{"formula": "tetragonal α-cristobalite SiO2(101), 2.4 OSiMe3 nm⁻² plus 2.4 OH nm⁻²", "case": "reaction O-H* + WF6 → O-WF5* + HF (first ligand exchange), calculated in a cell of 1.63 square nanometers", "xc": "r²SCAN+rVV10", "TS bond length of the new H-F bond [Å]": 1.09, "TS bond length of the new W-O bond [Å]": 2.04, "saddle-point distance R(O···H) of the bond broken in the reaction [Å]": 1.29, "saddle-point distance R(W···F) of the bond broken in the reaction [Å]": 2.18, "lower bound for the imaginary frequency ν‡ at the saddle point [cm⁻¹]": 436}
{"formula": "corundum (aluminum(III) oxide)", "case": "calcium on the aluminum site paired with copper in an interstitial position, q = +2, S = 1, approximate C1 symmetry", "xc": "DD-PBE0 on HSE06 geometries", "total aluminum spin population [electrons]": -0.01, "total calcium spin population [electrons]": 0.00, "total copper spin population [electrons]": 1.05, "total oxygen spin population [electrons]": 0.97}
{"formula": "a shorted capacitor of polar (Pca21) ZrO2 (001) between Mo(110) electrodes", "case": "8 cation planes thick, bcc Mo strained to fit the film, abrupt single-domain model, polarization counted from cubic fluorite, with 1/2 O removed and 1/2 N added for each outermost cation at its top interface, polarized toward the top interface", "xc": "PBEsol on r²SCAN+rVV10 geometries", "remark": "not checked against measurements; includes any change in the interface's reconstruction", "energy change from the stoichiometric interface (relative to O2 and N2 at 0 K, uncorrected) [eV per O replaced]": 1.85}
{"formula": "ZnInGaO4", "sg": "R3m", "case": "Fe on In's site, ordered model, charge +1, 4 unpaired electrons, no free-carrier scattering, 1e20 defects/cm³, averaged over directions", "xc": "PBEsol (partly with r²SCAN force constants) + T-matrix and Boltzmann transport", "remark": "the same calculation in r2SCAN missed its lab check on dopants that give free carriers; the defect's scattering is probably a little low; leaves out scattering by the defect's spin or reorientation; the change in the bonds probably reaches beyond the atoms calculated; the real, disordered material conducts heat much less well", "lattice thermal conductivity (T = 300 K, boundary mean free path Λ_b = 20 nm) [W/(m K)]": 4.65, "lattice thermal conductivity (T = 300 K, boundary mean free path Λ_b = 100 nm) [W/(m K)]": 7.49, "lattice thermal conductivity (T = 300 K, boundary mean free path Λ_b = 1000 nm) [W/(m K)]": 11.9}
{"formula": "near-interface dangling-bond defect on a Si atom bonded to three O atoms, in SiO2 on (001) silicon (model 4)", "case": "3.3 Å into the amorphous SiO2 from interface 1, total charge +1, reaction: Si-H + H on an anion → bare Si + H2", "xc": "r2SCAN", "remark": "one path at one site in one model; the same calculation in HSE06 missed its lab check", "forward energy barrier [eV]": 0.91, "E_a,rev [eV]": 0.17, "energy difference between final and initial states, E_f − E_i [eV]": 0.74}
{"formula": "In-P bond-breaking step in wet etching of InP (modeled by the In(OH)2(H2O)-PH2 cluster) by liquid water", "case": "hydrolytic cleavage in neat water with 3 additional explicit waters", "xc": "PBE0-D3(BJ)/SMD//B3LYP-D4", "remark": "this method missed its lab check; no saddle was found, so a constrained structure stands in for it; includes the metal's uptake of water; the metal may hold too few waters", "Gibbs free energy change ΔG on going from the separated reactants to the second TS (In–P scission) at 25 °C [kJ mol⁻¹]": 38.0}
{"formula": "amorphous multicomponent oxide with In, Ga and Zn cations in a mole ratio of 3:2:1", "case": "O atom (bonded to 2 In and 1 Ga; 2.66 Å from the defect) at an O vacancy holding one H (charge -1; as H on metal; the missing O was bonded to 1 In, 2 Ga and 1 Zn; nearest metals Ga at 1.8 Å, In at 1.9 Å, Ga at 2.3 Å, Zn at 2.3 Å and Ga at 3.5 Å)", "xc": "r2SCAN", "remark": "such values missed their lab check; a learned potential made the glass; metals trap two of the electrons, and in HSE06 such forms are almost never as stable as charge +1", "¹⁷O C_Q [MHz]": 5.22, "EFG asymmetry parameter η": 0.61}
{"formula": "hafnium zirconate", "sg": "P-1, #2", "case": "tungsten on the zirconium site, alloy with ordered site occupancies", "xc": "r2SCAN", "remark": "this charge state isn't settled", "distance between W and its nearest neighbor O in the -4 charge state [Å]": 2.10, "off-center displacement of W (charge state -4) [Å]": 0.63}
{"formula": "(11-20) face of 4H-SiC, initially bare, after uptake of 29.8 O per square nanometre", "case": "reaction O(g) → O(surface), simulation cell with a 1.07 nm² cross-section parallel to the surface", "xc": "HSE06//r²SCAN+rVV10", "remark": "r2SCAN+rVV10 missed its lab check on metals; a rebuilt layer, which a real surface needn't reach", "ΔE_r averaged over coverage from 0 to this value [eV]": -6.08}
{"formula": "In on Hf's site near the interface of amorphous HfO2 on amorphous InGaZn4O7", "case": "0.6 Å into the amorphous HfO2 from interface 2, at a site bonded to 7 O", "xc": "TASK", "remark": "one site in one model; shallow levels aren't counted", "stable charge state at the a-InGaZn4O7 VBM [e]": 1, "q at E_F = E_CBM of amorphous InGaZn4O7 [e]": -1}
{"formula": "gas-phase protolysis SiH(N(CH3)2)3 + HI → SiHI(N(CH3)2)2 + HN(CH3)2", "xc": "ωB97M-V//ωB97X-D3(BJ)", "remark": "this method missed its lab check on activation energies", "ΔH_TS (298 K, singlet, step 2 of 2, vs. separated reactants) [kJ mol⁻¹]": -16.2}
{"formula": "monoclinic zirconium(IV) oxide", "sg": "P21/c, #14", "case": "fluorine on the oxygen site paired with lanthanum on the zirconium site, charge +1, spin 1/2, on the O site with 3 Zr at a mean 2.09 Å, about C1 symmetry, nucleus: F with 2 Zr at 2.10 to 2.25 Å and 1 La at 2.32 Å, part of the defect, 3.11 Å from the atom with the most spin", "xc": "PBEsol on HSE06 geometries", "remark": "a lower, rearranged state exists; in a test radical the isotropic part was over 25% off the all-electron value", "isotropic ¹⁹F hyperfine coupling constant [MHz]": 0.09, "¹⁹F dipolar hyperfine coupling T (A∥ = A_iso + 2T) [MHz]": 1.01}
{"formula": "bare, unpassivated (100) MgO", "case": "C atom (bonded to 3 H and N; one of 4 alike) of intact adsorbed SiMe2(NMe2)2, adsorbed at an areal density of 0.71/nm²", "xc": "r²SCAN+rVV10", "minimum C–H bond length [Å]": 1.09, "max. C-H bond distance [Å]": 1.10, "d(C–N) [Å]": 1.48, "height above the topmost non-hydrogen atom of the adsorbate-free surface [Å]": 2.9}
{"formula": "amorphous In-Zn-O with In:Zn = 2:1", "case": "O atom (bonded to 1 In and 3 Zn; 2.62 Å from the defect) at an O vacancy with one H 3.8 Å away (charge -1; as H on metal; the missing O was bonded to 3 In and 1 Zn; the metals nearest to the vacant site are Zn at 1.8 Å, In at 1.8 Å, In at 2.2 Å, Zn at 2.9 Å and In at 3.2 Å)", "xc": "HSE06 on r²SCAN geometries", "remark": "such values missed their lab check; a learned potential made the glass; it may ionize in a larger cell; metals trap two of the electrons, and in HSE06 such forms are almost never as stable as charge +1; the sign means little, as η is near 1", "¹⁷O C_Q [MHz]": -2.10}
{"formula": "elementary step Ir(CH2CHCH2)3* + O* ⟶ Ir(CH2CHCH2)2* + CH2CH(CH2)O* on O-precovered Ir(111) at 5.0 O per nm²", "case": "1.61 nm² of surface per periodic cell", "xc": "optB88-vdW//rev-vdW-DF2", "remark": "the same calculation in rev-vdW-DF2 missed its lab check on clean surfaces' barriers; a lower path may have been missed; only an estimate, as no saddle converged", "activation barrier from reactants adsorbed at infinite separation [eV]": 1.00}
{"formula": "reaction Ru(CO)4* → Ru(CO)3* + CO* on Ru/Si-terminated CsCl-type RuSi(110) precovered with 5.1 Cl per nm²", "case": "0.97 nm² of surface per periodic cell", "xc": "harmonic transition-state theory on RPBE//rev-vdW-DF2", "remark": "the barrier may be too high, as the path starts above the reactants' lowest state; the saddle has no imaginary mode on a rigid slab; the layer rearranges into a higher form than its reference, and a lower one may exist; may be too fast, as any rise to the separated fragments isn't counted", "log10 of the reactive sticking coefficient at 300 °C, neglecting site blocking by the layer": -4.1}
{"formula": "Si(100)-2×1 with the dangling bond of every dimer atom saturated by one F", "case": "etch step (*Si)2(*SiF)SiF → the surface without it + SiF2(g) (SiF2 leaving, with its neighbour's F; biaxially strained by -2%), computational cell spanning 1.14 nm² in the surface plane", "xc": "r²SCAN+rVV10", "remark": "the saddle covers only part of the step", "out-of-plane dipole change per cell at the transition state (relative to the surface before reaction, positive outwards) [e Å]": 0.06, "q_Hirshfeld(reacting F, TS) [e]": -0.14}
{"formula": "amorphous In-Ga-Zn oxide (In:Ga:Zn = 1:3:6)", "case": "O atom (bonded to 2 In and 2 Zn; 3.24 Å from the defect) at an O vacancy (charge +2; the missing O was bonded to 3 In and 1 Zn; nearest metals Zn at 2.4 Å, In at 2.4 Å, In at 2.5 Å, In at 2.7 Å and In at 2.9 Å)", "xc": "r2SCAN", "remark": "such values missed their lab check; a learned potential made the glass; includes a lasting rearrangement of the glass", "¹⁷O C_Q [MHz]": 2.60, "EFG asymmetry parameter η": 0.58}
{"formula": "Co(CH3C(O)CC(CH3)O)* → Co* + CH3C(O)CC(CH3)O* on Co/Si-terminated CoSi2(110)", "xc": "harmonic transition-state theory on r²SCAN+rVV10//rev-vdW-DF2", "remark": "the same calculation in rev-vdW-DF2 missed its lab check on barriers; the barrier may be too low, as DFT didn't follow the whole path", "log10(k_f/s⁻¹) at 200 °C": 8.7, "log10(k_f/s⁻¹) at 300 °C": 9.4, "log10(k_f/s⁻¹) at 400 °C": 9.9}
{"formula": "monoclinic gallium sesquioxide", "case": "iron on the gallium site paired with sulfur on the oxygen site, charge 0, spin 5/2, on the O site with 3 Ga at a mean 1.91 Å and the Ga site with 6 O at a mean 2.00 Å, about C1 symmetry, nucleus: O with 3 Ga at 1.86 to 2.10 Å and 1 Fe at 2.01 Å, 2.01 Å from the atom with the most spin", "xc": "r²SCAN on HSE06 geometries", "¹⁷O quadrupolar coupling constant C_Q [MHz]": -2.54, "spin-up minus spin-down electron count in the atom's Voronoi cell [electrons]": 0.104}
{"formula": "hafnium diboride", "sg": "P6/mmm, #191", "case": "AlB2-type phase, stretched in the [2-1-10] direction under uniaxial stress conditions", "xc": "r2SCAN", "strain energy at 1% tensile strain [meV/atom]": 1.8, "strain energy at 2.5% tensile strain [meV/atom]": 10.7, "strain energy at 5% tensile strain [meV/atom]": 40.6, "strain energy at 7.5% tensile strain [meV/atom]": 86.7, "strain energy at 10% tensile strain [meV/atom]": 145.8}
{"formula": "(0001) face of hexagonal-phase La2O3 after hydroxylation, with OH at an areal density of 10.0 nm⁻²", "case": "Ta atom (in C8H24N4Ta; bonded to 4 N, and to 2 O of the surface) of the adsorbed product of the step O-H* + Ta(NMe2)5 → O-Ta(NMe2)4* + HNMe2, adsorbed at an areal density of 0.83/nm²", "xc": "r²SCAN+rVV10", "remark": "one of several forms of this termination; the surface is metastable, as it has a lower form; the product may have lower forms", "minimum Ta–N bond length [Å]": 2.05, "max. Ta-N bond distance [Å]": 2.17, "distance from Ta to the nearest surface O atom [Å]": 1.89, "maximum bond length r_max(Ta–O_surf) [Å]": 2.20, "height above the topmost non-hydrogen atom of the adsorbate-free surface [Å]": 1.7}
{"formula": "an O vacancy with added H near the interface of amorphous SiO2 on amorphous InGaZnO4", "case": "5.6 Å into the amorphous SiO2 from interface 2", "xc": "HSE06", "remark": "one site in one model", "total spin magnetic moment (q = 0) [Bohr magnetons]": 1, "length of the shortest bond formed by the H atom, with Si, charge state 0 [Å]": 1.442, "IAO charge of the H atom, charge state 0 [e]": -0.16, "Hirshfeld spin moment of the Si atom carrying the most spin, charge state 0 [Bohr magnetons]": 0.70}
{"formula": "amorphous In-Zn-O with In:Zn = 1:3", "case": "Zn atom (bonded to 4 O; 3.55 Å from the defect) at an O vacancy (charge 0; the missing O was bonded to 4 Zn; nearest metals Zn at 1.6 Å, Zn at 1.8 Å, Zn at 1.9 Å, Zn at 2.1 Å and Zn at 3.5 Å)", "xc": "r2SCAN", "remark": "not checked against measurements; a learned potential made the glass; with the core hole its sign may differ", "Zn 1s XPS binding energy shift (initial-state approximation) referenced to the mean of all Zn sites in the defect-free film [eV]": 0.15, "initial-state zinc 1s core-electron binding energy minus that of the same atom without the defect [eV]": 0.28}
{"formula": "AlI3(ads) → AlI2(ads) + I(ads) on θ-CuAl2(001) (Al termination, Cl precoverage 8.2 nm⁻²)", "case": "1.46 nm² of surface per periodic cell", "xc": "harmonic transition-state theory on optB88-vdW//rev-vdW-DF2", "remark": "the same calculation in rev-vdW-DF2 missed its lab check on clean surfaces' barriers; the surface itself rearranges; the layer rearranges into a higher form than its reference, and a lower one may exist; may be too fast, as any rise to the separated fragments isn't counted", "log10(k_f/s⁻¹) at 200 °C": 2.3, "log10(k_f/s⁻¹) at 300 °C": 4.2, "log10(k_f/s⁻¹) at 400 °C": 5.4}
{"formula": "amorphous In-Ga-Zn oxide (In:Ga:Zn = 1:4:1)", "case": "O atom (bonded to 2 In and 1 Ga; 3.32 Å from the defect) at interstitial H (charge -1; as a hydroxyl; nearest metals Ga at 2.4 Å, Ga at 2.6 Å, Zn at 2.7 Å, Ga at 2.8 Å and In at 3.0 Å)", "xc": "HSE06 on r²SCAN geometries", "remark": "such values missed their lab check; a learned potential made the glass; it may ionize in a larger cell; metals trap two of the electrons, and in HSE06 such forms are almost never as stable as charge +1", "¹⁷O C_Q [MHz]": 5.55}
{"formula": "clean rutile SnO2(110)", "case": "C atom (in C9H17HfN2; bonded to 3 H and N; C-N 1.41 Å) of reacted HfCp(NMe2)3 (split into C9H17HfN2 (on O) and C2H6N (on Sn)), adsorbed at an areal density of 0.78/nm²", "xc": "r²SCAN on r²SCAN+rVV10 geometries", "remark": "other products may be lower", "ground-state q_Bader(C) [e]": 0.43, "Q_Bader of C (final state, incl. core-hole charge) [e]": -0.68, "increase in the adsorbate's Bader electron population with the core hole (an overestimate of the charge transfer)": 0.21}
{"formula": "reaction Cu(hfac)(cod)(g) + 1/2 chd(g) → Cu(s) + Hhfac(g) + cod(g) + 1/2 C6H6(g)", "case": "Hhfac: hexafluoroacetylacetone (enol), chd: 1,3-cyclohexadiene, cod: 1,5-cyclooctadiene, hfac: hexafluoroacetylacetonate", "xc": "r²SCAN+rVV10//rev-vdW-DF2", "remark": "this method missed its lab check, putting depositions too far uphill", "electronic energy of reaction [eV]": -0.02, "thermodynamic driving force as ΔG of reaction at 200 °C, each gas at 1 bar [eV]": -0.86, "thermodynamic driving force as ΔG of reaction at 300 °C, each gas at 1 bar [eV]": -1.03, "thermodynamic driving force as ΔG of reaction at 400 °C, each gas at 1 bar [eV]": -1.19}
{"formula": "monoclinic HfO2 (-111) surface after fluorination (18.3 × 10¹⁴ F atoms/cm²)", "case": "O atom (bonded to C, and to Hf of the surface) of intact adsorbed dicobalt hexacarbonyl tert-butylacetylene, adsorbed at an areal density of 0.76/nm²", "xc": "r²SCAN ΔSCF on r²SCAN+rVV10 geometries", "remark": "not checked against measurements; the surface is metastable, as it has a lower form; a bond of the surface opens; less sure, as electrons probably drifted into a level that the hole pulls down", "core-level O 1s binding-energy shift (relative to O bonded to C in gaseous CCTBA) [eV]": 0.20, "final-state (screening) part of the O 1s shift (relative to O bonded to C in gaseous CCTBA) [eV]": -1.11}
{"formula": "clean Al(111)", "case": "Cl atom (bonded to Ta, and to Al of the surface; Cl-Ta 2.50 Å, Cl-surface Al 2.32 Å; one of 2 alike) of intact adsorbed TaCl5, adsorbed at an areal density of 0.91/nm²", "xc": "RPBE ΔSCF on r²SCAN+rVV10 geometries", "remark": "its lab check passed, but had no case like this", "BE(Cl 2p3/2) relative to the Fermi edge with single-line experimental calibration [eV]": 199.06}
{"formula": "interphase-boundary diffusion of Mn along coincidence-matched Cu(111)/O-terminated α-Al2O3(0001)", "case": "13:4 surface unit cells, twist angle 13.9°, in-plane strain in Al2O3 of -4.2% and -4.2%", "xc": "PBEsol", "remark": "the same calculation in r2SCAN missed its lab check; an idealized interface; metastable, as the host can rebuild around the defect", "segregation energy relative to the most stable site in bulk Cu (negative = favourable) [eV]": -2.33}
{"formula": "Hf(CH3NCH2)* → Hf* + CH3NCH2* on the Si-terminated HfSi(210) surface (b < c < a setting)", "xc": "RPBE//rev-vdW-DF2", "remark": "this method puts whole depositions too far uphill", "ΔE_rxn (species adsorbed separately) [eV]": 1.51}